Calculated properties

formula	case	theory	Wiberg index of the scissile Si–O bond to the leaving group	partial charge on the central Si from IAO population analysis [e]	partial charge on the leaving oxygen from intrinsic atomic orbital analysis [e]	WBI(Si–F, new bond)
intermediate in the aqueous cleavage of the Si-O bond of Si(OH)2-O in the ring Si(OH)2O(SiH2O) (a cluster model of strained SiO2) by F⁻ with NH4⁺	3 further explicit waters, etchant at 1 mol/L, its parts already together, associative path; at this point: adduct	ωB97M-V/SMD//B3LYP-D4	0.45	1.90	-1.04	0.51